MgZn6Ga [#25] by DFT (r2SCAN) → ε_2^inter(3 eV) 9.9, ε_2^inter(5 eV) 1.8
RbGa3 [#119] by DFT (r2SCAN) → K/G 1.32, longitudinal sound velocity 3.91 km s⁻¹, shear sound velocity 2.40 km s⁻¹, Debye sound velocity v_D 2.65 km s⁻¹, Debye temperature T_D 271 K, glass limit of κ_lat 0.57 W/m-K
LaCuSnSe3 [#11] by DFT (r2SCAN) → r²SCAN energy gap without spin-orbit interaction 1.21 eV
Zr2TeSe2 [#15] by DFT (r2SCAN) → average Bader volume per Zr atom 14.8 Å3, average Bader volume per Te atom 36.0 Å3, average Bader volume per Se atom 29.3 Å3